Within GLLB-SC, hexagonal ordered W₀.₅Mo₀.₅Te₂ (P6̄m2, No. 187) (under biaxial strain of -2.4% in the (0001) plane) is found to have a theoretical band gap of 1.0 eV.